DFT results

[r2SCAN shifted to the HSE06 gap] Bi2AcTlO6 (R3): threshold energy for direct absorption of 1 per micrometer = 3.31 eV, calculated E_onset − E_g = 0.04 eV, threshold energy for direct absorption of 10 per micrometer = 3.34 eV, linear absorption coefficient (direct transitions, 589 nm) = 0.00 per μm, photovoltaic efficiency limit of a 0.5 μm film from direct optical transitions = 2.2 %
[r2SCAN+rVV10 shifted to the HSE06 gap] Zn2TlKCl8 (C2/m): threshold energy for direct absorption of 1 per micrometer = 2.84 eV, calculated E_onset − E_g = 0.06 eV, threshold energy for direct absorption of 10 per micrometer = 3.46 eV, linear absorption coefficient (direct transitions, 589 nm) = 0.00 per μm, photovoltaic efficiency limit of a 0.5 μm film from direct optical transitions = 6.2 %
[r2SCAN shifted to the HSE06 gap] NpU2K3O9 (P-3m1): threshold energy for direct absorption of 1 per micrometer = 4.05 eV, calculated E_onset − E_g = 0.95 eV, threshold energy for direct absorption of 10 per micrometer = 5.36 eV, linear absorption coefficient (direct transitions, 589 nm) = 0.00 per μm, photovoltaic efficiency limit of a 0.5 μm film from direct optical transitions = 0.2 %
[r2SCAN+U shifted to the HSE06 gap] NaZnCrF6 (P-31c): threshold energy for direct absorption of 1 per micrometer = 6.09 eV, calculated E_onset − E_g = 0.08 eV, threshold energy for direct absorption of 10 per micrometer = 7.62 eV, linear absorption coefficient (direct transitions, 589 nm) = 0.00 per μm, photovoltaic efficiency limit of a 0.5 μm film from direct optical transitions = 0.0 %
[r2SCAN+rVV10 shifted to the HSE06 gap] Ca2SI2 (R-3m): threshold energy for direct absorption of 1 per micrometer = 4.37 eV, calculated E_onset − E_g = 0.67 eV, threshold energy for direct absorption of 10 per micrometer = 4.60 eV, linear absorption coefficient (direct transitions, 589 nm) = 0.00 per μm, photovoltaic efficiency limit of a 0.5 μm film from direct optical transitions = 0.0 %
[r2SCAN+U+rVV10 shifted to the HSE06 gap] CsRbV2Cl8 (R-3): threshold energy for direct absorption of 1 per micrometer = 3.62 eV, calculated E_onset − E_g = 0.03 eV, threshold energy for direct absorption of 10 per micrometer = 3.75 eV, linear absorption coefficient (direct transitions, 589 nm) = 0.00 per μm, photovoltaic efficiency limit of a 0.5 μm film from direct optical transitions = 0.8 %
[r2SCAN shifted to the HSE06 gap] Li3Ca2PaSe6 (C2/m): threshold energy for direct absorption of 1 per micrometer = 2.96 eV, calculated E_onset − E_g = 0.13 eV, threshold energy for direct absorption of 10 per micrometer = 3.28 eV, linear absorption coefficient (direct transitions, 589 nm) = 0.00 per μm, photovoltaic efficiency limit of a 0.5 μm film from direct optical transitions = 4.7 %
[r2SCAN+U shifted to the HSE06 gap] AlFeKF6 (C2/c): threshold energy for direct absorption of 1 per micrometer = 7.84 eV, calculated E_onset − E_g = 3.53 eV, threshold energy for direct absorption of 10 per micrometer = 8.26 eV, linear absorption coefficient (direct transitions, 589 nm) = 0.00 per μm, photovoltaic efficiency limit of a 0.5 μm film from direct optical transitions = 0.0 %
[r2SCAN+rVV10 shifted to the HSE06 gap] C22H15ClN2 (P-1): threshold energy for direct absorption of 1 per micrometer = 3.42 eV, calculated E_onset − E_g = 0.04 eV, threshold energy for direct absorption of 10 per micrometer = 3.47 eV, linear absorption coefficient (direct transitions, 589 nm) = 0.00 per μm, photovoltaic efficiency limit of a 0.5 μm film from direct optical transitions = 1.6 %
[r2SCAN+rVV10 shifted to the HSE06 gap] C30H22Co2N4O10 (P-1): threshold energy for direct absorption of 1 per micrometer = 3.47 eV, calculated E_onset − E_g = 0.02 eV, threshold energy for direct absorption of 10 per micrometer = 3.49 eV, linear absorption coefficient (direct transitions, 589 nm) = 0.00 per μm, photovoltaic efficiency limit of a 0.5 μm film from direct optical transitions = 0.9 %
[r2SCAN+rVV10 shifted to the HSE06 gap] Cs5BiO4F2 (Amm2): threshold energy for direct absorption of 1 per micrometer = 3.91 eV, calculated E_onset − E_g = 0.19 eV, threshold energy for direct absorption of 10 per micrometer = 4.16 eV, linear absorption coefficient (direct transitions, 589 nm) = 0.00 per μm, photovoltaic efficiency limit of a 0.5 μm film from direct optical transitions = 0.2 %
[r2SCAN+rVV10 shifted to the HSE06 gap] Cs2HfBrCl5 (I4mm): threshold energy for direct absorption of 1 per micrometer = 4.99 eV, calculated E_onset − E_g = 0.01 eV, threshold energy for direct absorption of 10 per micrometer = 5.33 eV, linear absorption coefficient (direct transitions, 589 nm) = 0.00 per μm, photovoltaic efficiency limit of a 0.5 μm film from direct optical transitions = 0.0 %
[r2SCAN+rVV10 shifted to the HSE06 gap] CeI4O12 (P42/n): threshold energy for direct absorption of 1 per micrometer = 3.20 eV, calculated E_onset − E_g = 0.06 eV, threshold energy for direct absorption of 10 per micrometer = 3.33 eV, linear absorption coefficient (direct transitions, 589 nm) = 0.00 per μm, photovoltaic efficiency limit of a 0.5 μm film from direct optical transitions = 2.8 %
[r2SCAN+rVV10 shifted to the HSE06 gap] SnPb2CaCl8 (P2/m): threshold energy for direct absorption of 1 per micrometer = 4.05 eV, calculated E_onset − E_g = 0.33 eV, threshold energy for direct absorption of 10 per micrometer = 4.18 eV, linear absorption coefficient (direct transitions, 589 nm) = 0.00 per μm, photovoltaic efficiency limit of a 0.5 μm film from direct optical transitions = 0.0 %
[r2SCAN shifted to the HSE06 gap] Hf2ON2 (P1): threshold energy for direct absorption of 1 per micrometer = 3.81 eV, calculated E_onset − E_g = 0.64 eV, threshold energy for direct absorption of 10 per micrometer = 4.17 eV, linear absorption coefficient (direct transitions, 589 nm) = 0.00 per μm, photovoltaic efficiency limit of a 0.5 μm film from direct optical transitions = 0.8 %
[r2SCAN+rVV10 shifted to the HSE06 gap] C6H7N2NaO6 (P-1): threshold energy for direct absorption of 1 per micrometer = 4.35 eV, calculated E_onset − E_g = 0.00 eV, threshold energy for direct absorption of 10 per micrometer = 5.12 eV, linear absorption coefficient (direct transitions, 589 nm) = 0.00 per μm, photovoltaic efficiency limit of a 0.5 μm film from direct optical transitions = 0.0 %
[r2SCAN+rVV10 shifted to the HSE06 gap] C18H16MnN5O4 (P-1): threshold energy for direct absorption of 1 per micrometer = 3.63 eV, calculated E_onset − E_g = 0.58 eV, threshold energy for direct absorption of 10 per micrometer = 3.79 eV, linear absorption coefficient (direct transitions, 589 nm) = 0.00 per μm, photovoltaic efficiency limit of a 0.5 μm film from direct optical transitions = 1.1 %
[r2SCAN shifted to the HSE06 gap] PrNb3O9 (P21/c) (remark: 4f levels left out): threshold energy for direct absorption of 1 per micrometer = 4.65 eV, calculated E_onset − E_g = 0.18 eV, threshold energy for direct absorption of 10 per micrometer = 4.84 eV, linear absorption coefficient (direct transitions, 589 nm) = 0.00 per μm, photovoltaic efficiency limit of a 0.5 μm film from direct optical transitions = 0.0 %
[r2SCAN+U shifted to the HSE06 gap] Rh2O3(II)-type ferric oxide: threshold energy for direct absorption of 1 per micrometer = 3.19 eV, calculated E_onset − E_g = 0.11 eV, threshold energy for direct absorption of 10 per micrometer = 3.44 eV, linear absorption coefficient (direct transitions, 589 nm) = 0.00 per μm, photovoltaic efficiency limit of a 0.5 μm film from direct optical transitions = 2.8 %
[r2SCAN+rVV10 shifted to the HSE06 gap] C6H12PN3S (R3m): threshold energy for direct absorption of 1 per micrometer = 5.74 eV, calculated E_onset − E_g = 0.22 eV, threshold energy for direct absorption of 10 per micrometer = 5.87 eV, linear absorption coefficient (direct transitions, 589 nm) = 0.00 per μm, photovoltaic efficiency limit of a 0.5 μm film from direct optical transitions = 0.0 %
[r2SCAN shifted to the HSE06 gap] Ca2SiO4 (C2): threshold energy for direct absorption of 1 per micrometer = 6.49 eV, calculated E_onset − E_g = 0.62 eV, threshold energy for direct absorption of 10 per micrometer = 7.25 eV, linear absorption coefficient (direct transitions, 589 nm) = 0.00 per μm, photovoltaic efficiency limit of a 0.5 μm film from direct optical transitions = 0.0 %
[r2SCAN shifted to the HSE06 gap + SOC] AgFrF6 (R-3m): threshold energy for direct absorption of 1 per micrometer = 3.57 eV, calculated E_onset − E_g = 0.27 eV, threshold energy for direct absorption of 10 per micrometer = 3.57 eV, linear absorption coefficient (direct transitions, 589 nm) = 0.00 per μm, photovoltaic efficiency limit of a 0.5 μm film from direct optical transitions = 0.9 %
[r2SCAN shifted to the HSE06 gap] IrP3O9 (Cc): threshold energy for direct absorption of 1 per micrometer = 4.40 eV, calculated E_onset − E_g = 0.09 eV, threshold energy for direct absorption of 10 per micrometer = 4.63 eV, linear absorption coefficient (direct transitions, 589 nm) = 0.00 per μm, photovoltaic efficiency limit of a 0.5 μm film from direct optical transitions = 0.0 %
[r2SCAN shifted to the HSE06 gap] Rb3LiZn2F8 (P-3m1): threshold energy for direct absorption of 1 per micrometer = 7.27 eV, calculated E_onset − E_g = 0.03 eV, threshold energy for direct absorption of 10 per micrometer = 8.47 eV, linear absorption coefficient (direct transitions, 589 nm) = 0.00 per μm, photovoltaic efficiency limit of a 0.5 μm film from direct optical transitions = 0.0 %
[r2SCAN shifted to the HSE06 gap] CaSbF5 (Cc): threshold energy for direct absorption of 1 per micrometer = 6.35 eV, calculated E_onset − E_g = 0.30 eV, threshold energy for direct absorption of 10 per micrometer = 6.51 eV, linear absorption coefficient (direct transitions, 589 nm) = 0.00 per μm, photovoltaic efficiency limit of a 0.5 μm film from direct optical transitions = 0.0 %
[r2SCAN+rVV10 shifted to the HSE06 gap] C6H8Cl2N4O8 (P21/c): threshold energy for direct absorption of 1 per micrometer = 5.53 eV, calculated E_onset − E_g = 0.45 eV, threshold energy for direct absorption of 10 per micrometer = 5.56 eV, linear absorption coefficient (direct transitions, 589 nm) = 0.00 per μm, photovoltaic efficiency limit of a 0.5 μm film from direct optical transitions = 0.0 %
[r2SCAN+U shifted to the HSE06 gap] MgV2P2O10H2 (P-1): threshold energy for direct absorption of 1 per micrometer = 3.29 eV, calculated E_onset − E_g = 0.05 eV, threshold energy for direct absorption of 10 per micrometer = 5.32 eV, linear absorption coefficient (direct transitions, 589 nm) = 0.00 per μm, photovoltaic efficiency limit of a 0.5 μm film from direct optical transitions = 1.0 %
[r2SCAN+rVV10 shifted to the HSE06 gap] KCeI4 (C2/m): threshold energy for direct absorption of 1 per micrometer = 4.77 eV, calculated E_onset − E_g = 1.37 eV, threshold energy for direct absorption of 10 per micrometer = 5.70 eV, linear absorption coefficient (direct transitions, 589 nm) = 0.00 per μm, photovoltaic efficiency limit of a 0.5 μm film from direct optical transitions = 0.0 %
[r2SCAN+rVV10 shifted to the HSE06 gap] Mn(SCN)2 (manganese(II) thiocyanate) (C2/m): threshold energy for direct absorption of 1 per micrometer = 3.91 eV, calculated E_onset − E_g = 0.21 eV, threshold energy for direct absorption of 10 per micrometer = 3.96 eV, linear absorption coefficient (direct transitions, 589 nm) = 0.00 per μm, photovoltaic efficiency limit of a 0.5 μm film from direct optical transitions = 0.1 %
[r2SCAN+rVV10 shifted to the HSE06 gap] GaN5O14 (C2): threshold energy for direct absorption of 1 per micrometer = 3.72 eV, calculated E_onset − E_g = 0.00 eV, threshold energy for direct absorption of 10 per micrometer = 3.84 eV, linear absorption coefficient (direct transitions, 589 nm) = 0.00 per μm, photovoltaic efficiency limit of a 0.5 μm film from direct optical transitions = 0.5 %
[r2SCAN shifted to the HSE06 gap] NdNaP4O12 (P21/c) (remark: 4f levels left out): threshold energy for direct absorption of 1 per micrometer = 8.04 eV, calculated E_onset − E_g = 0.36 eV, threshold energy for direct absorption of 10 per micrometer = 8.31 eV, linear absorption coefficient (direct transitions, 589 nm) = 0.00 per μm, photovoltaic efficiency limit of a 0.5 μm film from direct optical transitions = 0.0 %
[r2SCAN+rVV10 shifted to the HSE06 gap] ZrSrCl6 (R-3): threshold energy for direct absorption of 1 per micrometer = 5.01 eV, calculated E_onset − E_g = 0.08 eV, threshold energy for direct absorption of 10 per micrometer = 5.05 eV, linear absorption coefficient (direct transitions, 589 nm) = 0.00 per μm, photovoltaic efficiency limit of a 0.5 μm film from direct optical transitions = 0.0 %